formula & case & functional & remark & initial-state O 1s binding-energy shift (relative to its element's mean in the defect-free film) [eV] & initial-state O 1s binding-energy shift (relative to the same atom without the defect) [eV] \\
\hline
low-density a-InGaZnO$_{4}$ model with ρ = 5.24 g·cm⁻³ & O atom (bonded to 1 Ga and 2 Zn; 2.96 Å from the defect) at an O vacancy holding two H (charge +2; as one H on metal and a hydroxyl; the missing O was bonded to 2 Ga and 1 Zn; nearest metals Ga at 1.8 Å, Zn at 2.0 Å, Ga at 2.7 Å, Zn at 3.1 Å and Zn at 3.6 Å) & r2SCAN meta-GGA & not checked against measurements; a learned potential made the glass; without the cell's charged background, about 0.2 eV higher per unit of positive charge; with the core hole its sign may differ & 0.21 & 0.46 \\